Crystal, Space group, Case, Theory, Result
CdTe, "Pbca, no. 61", "(100) slab, d_slab = 7.8 Å", r2SCAN+rVV10, surface energy 0.18 J/m²
CsKNiC4N4, "C2/c, no. 15", "neutral vacant K site, calculated in a cell of 44 atoms", r2SCAN+rVV10, calculated width of the largest electronic gap close to EF 3.376 eV; calculated HOMO-LUMO energy gap ΔEHL 0.000 eV